Q: What does r2SCAN+U give for monoclinic FeMoO4 (#4)?
A: The magnetic moment is 0.17 μB per atom.

Task: estimate the r2SCAN+U result for the hexagonal Zn6FeGaO9(0001) surface (#194).
Answer: surface energy 2.07 J/m²